First-principles data

- 4H-silicon carbide, H interstitial defect paired with a H interstitial defect (H(i)–H(i)), 4H polytype, charge -1, spin 1/2, about C1 symmetry, nucleus: C with 4 Si at 1.88 to 1.95 Å and 1 H at 2.10 Å, 2.1 Å from the atom with the most spin: r2SCAN on HSE06 geometries (remark: this charge is never the stable one; in a test radical the isotropic part was over 25% off the all-electron value) carbon-13 contact hyperfine coupling 26.8 MHz, anisotropic ¹³C HFC A_aniso (A∥ = A_iso + 2A_aniso) 4.21 MHz